With DFT (PBEsol), we obtain for Ta substituting for Nb (site 2 of 2) in Nb2C (Pnma) (1 in 16) a density of states within about 0.4 eV of the Fermi energy of 0.478 states/eV per atom.
With r2SCAN meta-GGA, we obtain for the (010) surface of Ba2HgO2Br2 (C2/m) (4.2 Å film) an ionization energy of 6.1 eV.
Calculations on the (100) face of MgNb2Ir2 (P4/mbm, No. 127) (3.8 Å film) with r2SCAN meta-GGA yield a mean nearest-neighbour (NN) spacing of 2.595 Å, a height difference between the highest and lowest nuclei in the film of 2.354 Å and a minimum atomic pair distance r_min of 2.535 Å.
Calculations on Hg substituting for In (next to 4 Ga and 8 In) in In6GaBi (P4/mmm) (1 in 24) with PET-MAD-S 1.6 (machine-learned potential) yield a substitution energy of 0.0 eV.
Calculations on a neutral H vacancy in H2NiSeO5 (C2/c) (36-atom cell, from the pure elements) with r2SCAN meta-GGA yield a defect formation enthalpy ΔHf of 2.6 eV.
With r2SCAN+rVV10, we obtain for nitrogen substituting for sulfur (N_S) in TlCuS (P4/nmm, No. 129) (1 in 8) a unit cell dimension a of 3.786 Å, a lattice constant c of 8.569 Å, an average nearest-neighbor distance at the 4-coordinate dopant site of 1.931 Å and a relative change in mean atomic volume of -0.007 %.
With HSE06 hybrid DFT, we obtain for molybdenum substituting for arsenic (Mo_As) in BaMg2As2O8 (R-3, No. 148) (1 in 8) a calculated largest eigenvalue gap in the neighborhood of the Fermi level of 3.563 eV, a calculated HOMO-LUMO energy gap ΔEHL of 1.902 eV, a total spin magnetic moment of the cell of 1 μ_B and a largest on-site spin moment of 0.772 μ_B.
With DFT-LDA, we obtain for Nb substituting for W (site 2 of 2) in W2MoVSe8 (Pmm2) (1 in 4) a density of states within about 0.4 eV of the Fermi energy of 0.503 states/eV per atom.
Calculations on germanium substituting for boron (Ge_B) (site 2 of 2) in AlB2P3 (P6_3mc, No. 186) (1 in 16) with DFT (PBEsol) yield a substitution energy of 1.5 eV.
Calculations on iodine substituting for tellurium (I_Te) in Ni2AgTe3 (P-3m1, No. 164) (1 in 18) with r2SCAN meta-GGA yield a substitution energy of 0.1 eV.
Calculations on CaAuMg2Ga (Fmm2) with r2SCAN meta-GGA yield a B0 of 53 GPa.
Calculations on Y3MnAl3Si2 (P-62m, No. 189) with rVV10 (remark: not the ground state) yield a density of states within about 0.4 eV of the Fermi energy of 0.499 states/eV per atom, a spin polarization P close to the Fermi level of -44.14 % and a largest on-site spin moment of 1.951 μ_B.
With PET-OMat-S (machine-learned potential), we obtain for ZrIrCuAl (F-43m, No. 216) a G_Hill of 25.26 GPa, an E_Hill of 71.97 GPa, an elastic stiffness coefficient c11 of 178.2 GPa, an elastic stiffness coefficient c12 of 149.7 GPa, an elastic stiffness coefficient c44 of 37.01 GPa and a VRH Poisson's ratio of 0.425.
Calculations on a neutral Mg-on-In antisite in SrMg2InGe (I4mm) (25-atom cell, from the pure elements) with MACE-MPA-0 (machine-learned potential) yield a defect formation enthalpy ΔHf of 0.6 eV.
Calculations on a (010)-oriented slab of Li2TlCl3 (about 8 Å thick (on the ordered crystal's own axes), with Rb for the outermost Tl) with HISS+SOC yield an ionization energy of 6.9 eV.
With r2SCAN+D3(BJ), we obtain for neutral titanium on the platinum site (Ti_Pt) (site 1 of 2) in TiPt3Se8 (P-3m1, No. 164) (36-atom cell) a mean radial displacement of the defect's first coordination shell (positive outward) of 0.061 Å and a largest atomic shift in the host crystal of 0.091 Å.